Computed values

With DFT-r2SCAN, we obtain for TiN [Fm-3m, No. 225] ((110)[1-10] shear at a constant hydrostatic pressure of 4 GPa, other stress components relaxed, stress and strain relative to the hydrostatic state) (remark: past the first instability in r2SCAN) a bond distance r_Ti–N (bond with the largest elongation, shear strain 14%) of 2.292 angstrom, a bond distance r_Ti–N (bond with the largest elongation, shear strain 17.5%) of 2.350 angstrom, a bond distance r_Ti–N (bond with the largest elongation, shear strain 21%) of 2.410 angstrom, a bond distance r_Ti–N (bond with the largest elongation, shear strain 24.5%) of 2.472 angstrom and a bond distance r_Ti–N (bond with the largest elongation, shear strain 28%) of 2.535 angstrom.